First-principles data

r²SCAN+rVV10 run on β-ZrF4(100) carrying one extra ZrF4 formula unit, added Zr atom (originally bonded to 6 F) carrying 1 OiPr (the surface has 1 F fewer), 1.54 nm² slab cell finished: Bader charge of the Zr atom = 2.81 e, total Bader charge of the ligands = -0.50 e, outward displacement of the Zr atom = -0.38 Å, length of the Zr atom's shortest bond to the surface = 2.02 Å, number of the Zr atom's remaining bonds to the surface = 5
r²SCAN+rVV10 run on fluorinated monoclinic ZrO2(-111), with 18.0 F per nm², top Zr atom (originally bonded to 6 F; already out on the surface, 6.4 Å from its lattice site) carrying 1 N2H4, in a rebuilt form of the surface, 1.33 nm² cell (remark: a state may be metastable; includes a rearrangement of the surface; the surface has many rebuilt forms, and lower ones may exist; the surface is metastable, as it has a lower form) finished: Bader charge of the Zr atom = 2.77 e, total Bader charge of the ligands = 0.20 e, outward displacement of the Zr atom = -1.44 Å, length of the Zr atom's shortest bond to the surface = 2.07 Å, number of the Zr atom's remaining bonds to the surface = 5
r²SCAN+rVV10 run on β-ZrF4(100) carrying one extra ZrF4 formula unit, added Zr atom (originally bonded to 6 F) carrying 1 Br (the surface has 1 F fewer), 1.54 nm² slab cell finished: Bader charge of the Zr atom = 2.73 e, outward displacement of the Zr atom = 0.00 Å, length of the Zr atom's shortest bond to the surface = 2.08 Å, number of the Zr atom's remaining bonds to the surface = 4